DFT results

* Hf4RhIn in P4/mmm: r²SCAN V_zz(Rh) -4.87 ×10²¹ V/m², asymmetry parameter η of the Rh EFG tensor 0.00, V_zz(In) -6.76 ×10²¹ V/m², asymmetry parameter η of the In EFG tensor 0.00, modulus of the indium nuclear quadrupole coupling e²Qq/h 126 MHz, highest NQR transition frequency for In 21.0 MHz